compound, symmetry, system, method, result, observed
Na2BaUOS4, "Imm2, no. 44", -, r²SCAN, energy relative to the most stable decomposition products 125 meV atom⁻¹, -
Cu3Al3Ge8Se14, C2, -, r²SCAN, crystal density 4.92 g/cm³; energy relative to the most stable decomposition products 92 meV atom⁻¹; cohesive energy per atom 3.54 eV atom⁻¹, -
vanadium antimonate, "Pmn21, no. 31", -, r²SCAN, crystal density 3.93 g/cm³; cohesive energy per atom 5.15 eV atom⁻¹, VSbO4 (P42/mnm): density 5980 kg/m³
MgZnGa, "Imm2, no. 44", "wavelength: 300, thickness: 10", "PBEsol, for the best-conducting or the mean polarisation", energy ħω_pl of the lowest plasma resonance (highest-conductivity or mean polarisation) 12.62 eV, -
VGa3, "I4/mmm, no. 139", -, PBEsol, resistivity ρ at 300 K 28.8 micro-ohm cm, -
NiBi3, Pnma, -, r²SCAN, average volume per atom 27.6 Å³ per atom, -
PbSnF6, "P1, no. 1", nonmagnetic calculation, r²SCAN, crystal density 6.41 g/cm³; cohesive energy per atom 4.11 eV atom⁻¹, -
AcBiOS2, "C2/m, no. 12", -, rev-vdW-DF2, crystal density 7.10 g/cm³; energy relative to the most stable decomposition products -7 meV atom⁻¹, -
NaCl-type calcium telluride, -, -, r2SCAN+rVV10, crystal density 4.35 g/cm³; energy relative to the most stable decomposition products -998 meV atom⁻¹; cohesive energy per atom 4.29 eV atom⁻¹, "density 4.33 g/cm³ (B1), cohesive energy 662 kJ/mol (heats of formation)"
LiBeSnF7, P21/c, -, r2SCAN+rVV10, net magnetic moment μ 0.00 μB/atom, -
InAlSe3, "Cmc21, no. 36", -, DD-RSH-CAM with spin-orbit coupling, "theoretical smallest vertical gap relative to the band gap Eg, both from DD-RSH-CAM 0.11 eV", -
Li3Pd2Ag, P-3m1, -, r²SCAN, resistivity ρ at 300 K 3.9 micro-ohm cm, -